{"compound": "reconstructed m-HfO2(001) (initially bare) with 11.4 O→S substitutions per nm²", "system": "recoil ejection of HfS from the surface, outward-normal kick to the whole HfS group incl. shared ligands, 2 Hf-O, 4 Hf-S and 2 S-Hf bonds to the surface, Hf 1.36 Å below the highest atom, 1.06 nm² cell, 0 K, one trajectory, 19.54 eV recoil", "method": "r2SCAN molecular dynamics", "local moment μ(HfS) (within atomic spheres, t = 13.79 fs) [μ_B]": 0.00, "local moment μ(HfS) (within atomic spheres, t = 25.1 fs) [μ_B]": 0.00, "local moment μ(HfS) (within atomic spheres, t = 39.41 fs) [μ_B]": 0.00, "local moment μ(HfS) (within atomic spheres, t = 54.77 fs) [μ_B]": 0.00, "local moment μ(HfS) (within atomic spheres, t = 70.55 fs) [μ_B]": 0.00, "local moment μ(HfS) (within atomic spheres, t = 86.11 fs) [μ_B]": 0.00}